Simulation summary

With r2SCAN on HSE06 geometries, we obtain for a hydrogen interstitial in alpha-aluminum oxide (R$\bar{3}$c) (charge 0, spin 1/2, about S6 symmetry, nucleus: Al with 6 O at 1.85 to 1.97 Å, 5.51 Å from the atom with the most spin, mean of 6 alike) (remark: this charge is never the stable one; the isotropic part lacks core polarization) an isotropic ²⁷Al hyperfine coupling a of 1.40 MHz and an axial ²⁷Al hyperfine coupling b (A∥ = a + 2b) of 0.14 MHz.
Calculations on a pair made of substitutional oxygen on the nitrogen site and a nitrogen monovacancy in aluminum nitride (charge -1, spin 1/2, about Cs symmetry, nucleus: Al with 3 N at 1.91 to 1.95 Å, 2.65 Å from the atom with the most spin, mean of 2 alike) with HSE06 (remark: the isotropic part lacks core polarization) yield an isotropic ²⁷Al hyperfine coupling a of 341 MHz and an axial ²⁷Al hyperfine coupling b (A∥ = a + 2b) of 19.5 MHz.